crystal & space group & system & method & remark & result \\
\hline
δ1-MoN & - & (11-20) surface plane, 8.5 Å thick film & PBEsol & - & average nearest-neighbour interatomic distance 2.105 Å; film thickness (nucleus to nucleus) 6.991 Å; smallest interatomic separation 2.063 Å \\
C1 Ga2 O1 & R3m & (11-20) surface plane, 9.9 Å thick film & PBEsol & doubtful: the cells may differ in a second way, such as a distortion that only some of them made, so their differences needn't come from the stated change & surface energy σ 1.25 J/m² \\
SnSiGe2 & R3m & Bi substituting for Sn, 25% Bi & PBE & - & lattice parameter a 4.191 Å; lattice constant c 20.83 Å; mean dopant-site bond length (CN = 4) 2.765 Å; volume change per atom 2.377 % \\
ZrSn2S6 & C2/m & sheet, 1 layer & LDA & - & CBM effective mass 0.57 m₀ \\